Calculated properties

With r²SCAN+rVV10, we obtain for AgK5O2S [P4/mmm] an E(VB) − E(VB−1) of 0.00 eV.
Calculations on MnHF5 [C2/c] with HSE yield a calculated band-gap energy of 3.15 eV.
Calculations on InZn2Rh5B2 [P4/mbm] with r²SCAN yield an atomic volume of 13.1 A^3/atom.
Calculations on Pd5PtIn6 [Cmmm] with r²SCAN yield a colour parameter L* of 72, a CIE a* of 2, a yellowness (b*) of 1 and a chroma C* of 2.
With r²SCAN shifted to the HSE06 gap, we obtain for Ag5KF6 [C2/m] a n(589 nm) nearly ⊥ ab of 1.87, a real part of the refractive index at 589 nm with the electric field 4° off the a axis of 1.88 and a refractive index along the b axis at 589 nm of 1.90.
Calculations on W3Sc2Si4 [P2_1/c] with r²SCAN yield an interband contribution to ε2 at 0.5 eV of 82, an interband contribution to ε2 at 0.75 eV of 42, an interband contribution to ε2 at 1 eV of 32, an interband contribution to ε2 at 1.25 eV of 29, an interband contribution to ε2 at 1.5 eV of 26 and an interband contribution to ε2 at 2 eV of 20.
With r²SCAN, we obtain for LaIr5Si2 [Immm] a Si 3p electron count per atom (filled states) of 2.7 and an EF-referenced center of mass of the occupied Si 3p partial DOS of -4.81 eV.
Calculations on ZnPt4Ni3 [I4/mmm] with r²SCAN yield an elastic modulus c11 of 312 GPa, an elastic modulus c12 of 176 GPa, an elastic modulus c13 of 183 GPa, an elastic modulus c33 of 267 GPa, an elastic modulus c44 of 113 GPa and an elastic modulus c66 of 122 GPa.
Calculations on Zn5RhNi2Mg2 [P4/mbm] with r²SCAN yield an unscreened Drude plasma energy of 4.43 eV, a smallest principal value of unscreened ħω_p of 3.83 eV, a first (lowest) plasmon energy of 14.01 eV, a −ε1/ε2 at 633 nm of 0.06, a solar absorptance of an opaque sample of 41 % and a visible transmittance T_vis at a film thickness of 10 nm of 27 %.
With HSE, we obtain for Ba2ZnB2O6 [R-3m] a calculated band-gap energy of 5.66 eV.
Calculations on Na2WF7 [C2/c] with r²SCAN+U shifted to the HSE06 gap yield an index of refraction along c at a wavelength of 589 nm of 1.48, a refractive index along the b axis at 589 nm of 1.54 and an index of refraction for 589 nm light polarized perpendicular to the bc-plane of 1.56.
With r²SCAN+U, we obtain for CaCrO(AsO4) [P212121] an average electron effective mass of 3.50 m_e.
With r²SCAN+U+rVV10, we obtain for CrOBr2 [Immm] a chromium site moment of 1.87 Bohr magnetons, an oxygen site moment of -0.30 Bohr magnetons and a bromine site moment of -0.05 Bohr magnetons.
Calculations on TbSmO2Br2 [P4mm] with r²SCAN+rVV10 yield a mh* (ab plane) of 2.1 m_e and a c-axis hole effective mass of 1.5 m_e.
With r²SCAN, we obtain for Ba14Li5Na11N6 [F-43m] an atomic volume of 39.5 A^3/atom.
With r²SCAN+rVV10, we obtain for SnAgLaSe3 [Cmcm] a mean atoms-in-molecules (AIM) basin volume for Ag of 20.2 Å³, a mean atoms-in-molecules (AIM) basin volume for La of 21.5 Å³, a mean atoms-in-molecules (AIM) basin volume for Sn of 24.4 Å³ and a mean atoms-in-molecules (AIM) basin volume for Se of 30.6 Å³.
With r²SCAN, we obtain for Mo5Si3 [P6_3/mcm] a 400–700 nm absorption cross section per volume of a sphere in water in the small-particle limit of 11 μm²/μm³ and a 700–1350 nm absorption cross section per volume of a sphere in water in the small-particle limit of 5.1 μm²/μm³.
With r²SCAN, we obtain for IrNbTa2 [P4_2/mmc] an interband contribution to ε2 at 0.5 eV of 77, an interband contribution to ε2 at 0.75 eV of 66, an interband contribution to ε2 at 1 eV of 57, an interband contribution to ε2 at 1.25 eV of 40, an interband contribution to ε2 at 1.5 eV of 42 and an interband contribution to ε2 at 2 eV of 38.
Calculations on beta-Ni2As2O7 [C2/m] with r²SCAN+U yield a formation energy relative to the convex hull of 34 meV atom⁻¹ and a ρ_calc of 4.93 g/cm³.
Calculations on PtSrPoO6 [P312] with r²SCAN yield an average Bader charge of Sr of 1.71 e, an average Bader charge of Pt of 1.72 e, an average Bader charge of Po of 2.84 e and an average Bader charge of O of -1.05 e.
With r²SCAN shifted to the HSE06 gap, we obtain for YMg2MnH8 [P-3m1] a calculated excess of the optical onset over the energy gap of 0.63 eV, a lowest photon energy with direct absorption coefficient α_dir ≥ 10 μm⁻¹ of 3.35 eV, an α_dir(589 nm) of 0.00 per μm and a theoretical maximum power conversion efficiency of a 0.5 μm thick solar cell from direct absorption of 5.5 %.
Calculations on Ni3MoO4(TeO3)2 [P212121] with r²SCAN+U yield a separation of the two highest valence bands in the VBM spin channel of 0.00 eV.
Calculations on Cr2Mg3O8 [C222_1] with r²SCAN + spin-orbit coupling yield a chromium orbital moment m_orb for S ∥ c of -0.013 Bohr magnetons and a Cr orbital moment for magnetization along the b axis of -0.016 Bohr magnetons.
With r²SCAN, we obtain for BaCu6As4 [I4/mmm] a mean atoms-in-molecules (AIM) basin volume for Ba of 26.2 Å³, a mean atoms-in-molecules (AIM) basin volume for Cu of 13.6 Å³ and a mean atoms-in-molecules (AIM) basin volume for As of 22.3 Å³.
With r²SCAN, we obtain for Ba2InO4 [I4/mmm] a distance between the nearest indium and oxygen atoms of 2.11 Å and a distance between the nearest barium and oxygen atoms of 2.58 Å.
With r²SCAN, we obtain for Zn3Pt2Ba3 [Cmcm] an atomic volume of 28.3 A^3/atom.
Calculations on Ni6GeAs [P4/mmm] with r²SCAN yield an electronic DOS at the Fermi energy of 0.49 per eV per atom.
With r²SCAN+rVV10, we obtain for MnSn2SbS5 [Cmc21] a distance between the nearest manganese and sulfur atoms of 2.29 Å, a distance between the nearest tin and sulfur atoms of 2.52 Å and a distance between the nearest antimony and sulfur atoms of 2.55 Å.
Calculations on PtFe4Hf5 [P4/mmm] with r²SCAN yield a logarithmic volume derivative of the magnetic moment of 2.68 and a bulk modulus under hydrostatic loading of 160 GPa.
With HSE, we obtain for Rb2GeTeO6 [R3] a calculated minimum direct energy gap of 4.76 eV, a calculated electronic band gap Eg with SOC included of 4.58 eV and a calculated lowest direct bandgap including spin-orbit interaction of 4.75 eV.
With r²SCAN, we obtain for YSc3Mg4 [P4/mmm] a formation enthalpy of -0.05 eV atom⁻¹.
With r²SCAN, we obtain for Ba2AuGe [Cmcm] a real permittivity ε′ at 633 nm of 0.45 and an imaginary part of the relative permittivity at 633 nm of 8.7.